Computed values

* tetragonal SrCaSb (I4/mmm), (100)-oriented surface, slab thickness = 12.1 Å: TASK work function Φ 2.42 eV
* orthorhombic La4Ce2CoSn2 (Amm2): DFT (PBEsol) net spin moment 0.22 μB/atom
* rhombohedral La2PtAl6Si4 (R-3m): r2SCAN meta-GGA near-Fermi-level density of states (DOS, window half-width ≈ 0.4 eV) 0.266 states/eV per atom
* WPd8 (I4/mmm): EAM (force field) elastic tensor component C44 60.81 GPa, largest normal-mode wavenumber at the simulation cell's Brillouin-zone center 180.8 1/cm, Poisson's ratio (Hill) 0.391, isotropic aggregate VP 4.173 km/s, vt (polycrystal) 1.763 km/s, θD^el 239.6 K
* monoclinic MoRuGe2 (P21): r2SCAN meta-GGA density ρ 9.594 g/cc, mean nearest-neighbour distance 2.470 Å, a-axis lattice constant 4.918 Å, lattice parameter b 4.882 Å, lattice constant c 4.936 Å, β (conventional cell) 90.42 degrees
* rhombohedral Ga2Al2NP3 (R3m), (11-20)-oriented surface, slab thickness = 5.5 Å: r2SCAN+D3(BJ) calculated energy gap 1.02 eV
* tetragonal Zr3Mn2Au (P4/mmm): DFT (PBEsol) near-Fermi-level density of states (DOS, window half-width ≈ 0.4 eV) 0.907 states/eV per atom
* orthorhombic Sc6MnGa5 (Immm): DFT (PBEsol) E_form -0.56 eV atom⁻¹
* rhombohedral Pb3CdTe4 (R-3m): MACE-MPA-0 (machine-learned potential) mean atomic volume 33.6 Å³/atom
* orthorhombic NbWMo4 (Cmm2): PET-OMat-S (machine-learned potential) E_form -0.03 eV atom⁻¹
* trigonal RuIr2Si2 (P-3m1), gold substituting for iridium, 1 in every 12 substituted: BEEF-vdW (remark: doubtful: it includes the strain energy of another functional's geometry) substitution energy E_sub 0.96 eV
* Sc2Ru3Ni (R-3m), neutral O interstitial, 24-atom cell: r2SCAN meta-GGA near-Fermi-level density of states (DOS, window half-width ≈ 0.4 eV) 0.793 states/eV per atom
* BaPtO3 (C2/m): DFT (PBEsol) G_VRH 32.63 GPa, polycrystalline Young's modulus (Hill) 86.63 GPa, Poisson's ratio (Hill) 0.328, isotropic aggregate VP 3.896 km/s, vt (polycrystal) 1.973 km/s, θD^el 266.6 K
* rhombohedral VTe2H (R3m), 2D sheet, N = 2 layers: HSE06+D3 electron affinity χ 3.80 eV
* RuGaF6 (R-3), neutral Cu interstitial, 32-atom cell: rev-vdW-DF2+U total spin magnetic moment of the cell 3 μ_B, maximum atom-resolved spin moment 0.653 μ_B
* TiAg2Al, thin (110)-oriented layer, approximately 8 Å thick: HSE06 hybrid DFT work function Φ 4.20 eV